First-principles data

## Ca(PF6)2 (P-4m2)
r2SCAN+rVV10 results
remark: has imaginary modes; without LO-TO splitting
highest-frequency Γ mode without LO–TO splitting: 932 cm^-1

## Ca3Ni3PdO8 (R-3m, #166)
r2SCAN+U results
remark: without LO-TO splitting
highest-frequency Γ mode without LO–TO splitting: 538 cm^-1

## ZnCo2Se4 (Fd-3m)
r²SCAN results
remark: without LO-TO splitting
highest-frequency Γ mode without LO–TO splitting: 303 cm^-1

## Ag2TiSiO5 (P4/nmm)
r²SCAN results
remark: without LO-TO splitting
highest-frequency Γ mode without LO–TO splitting: 962 cm^-1